Task: estimate the r2SCAN+SOC result for Sr2ZnPBi in P21/m.
Answer: theoretical energy gap 0.5 eV

Q: What does HSE12s give for uzonite (As4S5)?
A: The theoretical energy gap is 2.7 eV.

Q: What does DFT-HSE06 give for trigonal VNi4Si5 in #156 (in the VPt4Si5 lattice)?
A: The theoretical energy gap is 0.0 eV.

Q: What does GW (G₀W₀@r2SCAN) give for cubic BaSi2 (biaxial ε_∥ = -1.2%, (001) plane) (remark: doubtful)?
A: The theoretical energy gap is 0.3 eV.
In experiments on unstrained BaSi2 (orthorhombic), the band gap is 1.3 eV (polycrystal, resistivity vs temperature).

Task: estimate the HSE06+D3 result for triclinic HfZrPdS6 in #1 (biaxial ε_∥ = -1%, (010) plane).
Answer: theoretical energy gap 1.5 eV

Task: estimate the DFT-HSE06 result for orthorhombic Li2ZnGeS4 in #39.
Answer: theoretical energy gap 3.9 eV
In the lab, Li2ZnGeS4 (β, monoclinic, Pc) shows a band gap of 3.49 eV.

Q: What does DFT-r2SCAN give for triclinic ScNb2O6 in #2?
A: The theoretical energy gap is 0.0 eV.

Q: What does HSE06+D3 give for monoclinic C6H4BBrO2 in #15 (biaxial ε_∥ = -2.25%, (001) plane)?
A: The theoretical energy gap is 4.8 eV.

Task: estimate the GW (G₀W₀@r2SCAN) result for orthorhombic YCu2BiO2Se2 in #35 (at 15 GPa).
Answer: theoretical energy gap 2.2 eV

Q: What does DFT-PBEsol give for orthorhombic Pu in #70?
A: The theoretical energy gap is 0.0 eV.
When Pu (Fddd) is measured, the band gap is 0 eV (γ, orthorhombic, metallic, no gap).

Task: estimate the N12-SX result for orthorhombic Hf3ZrAs4O2 in #38.
Answer: theoretical energy gap 0.0 eV

Task: estimate the DFT-PBEsol result for tetragonal SiO2 in #122 (at 6 GPa).
Answer: theoretical energy gap 6.3 eV
Experimentally, SiO2 (amorphous, fused silica) at ambient pressure has a band gap of 9.0 eV (298 K).